gamma''-NbNi<sub>3</sub>(110) surface (space group I4/mmm, #139), spin-paired calculation | r²SCAN+rVV10 | surface energy per unit area: 3.1 J/m^2
B<sub>4</sub>AsP<sub>3</sub>(110) surface (space group I-42m, #121) | DFT-r2SCAN | surface energy per unit area: 1.9 J/m^2
Pd<sub>2</sub>B(120) surface (space group Pnnm, #58) | r²SCAN+rVV10 | surface energy per unit area: 2.0 J/m^2
Ac<sub>3</sub>Sn(100) surface (space group Pm-3m, #221) | DFT-PBE | surface energy per unit area: 0.7 J/m^2